DFT results

IrCu6Al (space group R-3m, no. 166), -1% biaxial strain in the (0001) plane by MACE-MPA-0 (machine-learned potential) -> total energy per atom referenced to zero strain 2.445 meV atom⁻¹, mean in-plane stress σ∥ (positive = tensile) -3.120 GPa